According to GGA-PBE, Ag5NI2 (R-3m) (remark: doubtful: it includes the strain energy of another functional's geometry) has a formation energy of 0.37 eV/atom.

According to LDA (VWN), MgSiNSb (P3m1) (uniaxial strain ε = -1% along [0001]) has a theoretical smallest direct gap of 0.173 eV.

At the r²SCAN level, Ta3VO10 (Pm) (at 20 GPa) shows a longest distance from V to its first shell of neighbours of 1.705 Å and a change in volume of -7.937 %.

At the PET-OMat-S (machine-learned potential) level, NiCuAl4 (P4/mmm) shows a formation energy of -0.23 eV/atom.